## 1T-HfS2 (space group P-3m1), Sr on Hf's site
DD-RSH-CAM results
trap level Et − Ev (0/+2): 0.73 eV
trap depth Ec − Et (0/+2): 1.34 eV
trap level Et − Ev (-2/0): 0.97 eV
trap depth Ec − Et (-2/0): 1.10 eV

## α-cristobalite SiO2(101) with 4.9 single silanols per nm², F atom (in F4H3N2W; bonded to W) of the adsorbed product of the step O-WF5* + N2H4 → O-WF4(NHNH2)* + HF (earlier: WF6 binds at O-H and loses F as HF), coverage 0.61 per nm²
PBEsol ΔSCF on r2SCAN+rVV10 geometries results
remark: not checked against measurements; the product may have lower forms; less sure, as electrons probably drifted into a level that the hole pulls down
ΔBE(F 1s) vs. F bonded to W in WF6(g): -2.20 eV

## reaction Ti(N(CH3)2)4(g) + SiH4(g) → TiSi(s) + 4 CH3NCH2(g) + 4 H2(g)
ωB97M-V with measured sublimation enthalpies and rev-vdW-DF2's formation energy of the solid results
remark: this method missed its lab check
enthalpy change of the reaction at 298 K: 3.63 eV

## a-In-Zn-O (cation ratio In:Zn = 1:1), O atom (bonded to 2 In and 2 Zn; 2.96 Å from the defect) at an O vacancy with one H 2.0 Å away (charge -1; as H on metal; the missing O was bonded to 3 In and 1 Zn; the metals nearest to the vacant site are Zn at 1.5 Å, In at 2.0 Å, In at 2.3 Å, In at 2.8 Å and In at 3.0 Å)
r2SCAN results
remark: not checked against measurements; a learned potential made the glass; it may ionize in a larger cell; metals trap two of the electrons, and in HSE06 such forms are almost never as stable as charge +1; without the cell's charged background, about 0.2 eV higher per unit of positive charge; with the core hole its sign may differ
O 1s binding energy shift in the initial-state approximation, relative to the O mean in the pristine film: -0.19 eV
initial-state O 1s core-level binding energy shift relative to the same atom in the defect-free structure: -0.06 eV

## cubic Y2O3 (space group Ia-3), Si on Y's site next to interstitial H, charge +1, spin 1/2, on the Y site with 6 O at a mean 2.28 Å, about C1 symmetry, nucleus: Si with 3 O at 1.66 to 1.67 Å, part of the defect and with the most spin
r2SCAN on HSE06 geometries results
remark: this charge is never the stable one; the isotropic part lacks core polarization
²⁹Si isotropic hyperfine coupling constant: -868 MHz
b(²⁹Si) (A∥ = a + 2b): -48.1 MHz

## cubic diamond (carbon), Li_C, charge 0, spin 3/2, about C3v symmetry, nucleus: C with 4 C at 1.49 to 1.55 Å, 4.16 Å from the atom with the most spin, mean of 3 alike
r2SCAN on HSE06 geometries results
Voronoi spin population of the atom: 0.003 electrons

## gaseous Ir(PF3)3, name: tris(trifluorophosphine)iridium
G0W0@ωB97X-D3(BJ)//ωB97X-D3(BJ) results
remark: not checked against measurements
binding energy of occupied level 1, counted from the highest, with levels of like energy grouped: 8.0 eV
binding energy of occupied level 2, counted from the highest, with levels of like energy grouped: 9.0 eV
binding energy of occupied level 3, counted from the highest, with levels of like energy grouped: 9.4 eV
binding energy of occupied level 4, counted from the highest, with levels of like energy grouped: 9.7 eV
binding energy of occupied level 5, counted from the highest, with levels of like energy grouped: 10.0 eV
binding energy of occupied level 6, counted from the highest, with levels of like energy grouped: 10.9 eV

## MoOF4 + Si2Cl6 → MoO(SiCl3)F3 + SiCl3F (silylation, gas phase)
transition-state theory with Eckart tunneling on ωB97M-V//ωB97X-D3(BJ) results
remark: not checked against measurements
log10(k∞/cm³ molecule⁻¹ s⁻¹) at 100 °C: -36.7
log10(k∞/cm³ molecule⁻¹ s⁻¹) at 200 °C: -32.2
log10(k∞/cm³ molecule⁻¹ s⁻¹) at 300 °C: -29.2
log10(k∞/cm³ molecule⁻¹ s⁻¹) at 400 °C: -27.1